First-principles data

Calculations on the (11-20) surface plane of vanadium manganese cobalt silicide V2Mn3CoSi2 in R3m, No. 160 (film thickness 5.9 Å) with PET-OMat-S (machine-learned potential) yield a surface energy σ of 2.46 J/m².